AlClO (No. 59) | r2SCAN+rVV10 | static relative permittivity: 6.4
MoP3S2 (No. 164) | r2SCAN+rVV10 | static relative permittivity: 11.0
SrCaCu4S4 (P-3m1) | r2SCAN+rVV10 | static relative permittivity: 12.2
F6SnZr (No. 148) | r2SCAN+U | static relative permittivity: 17.2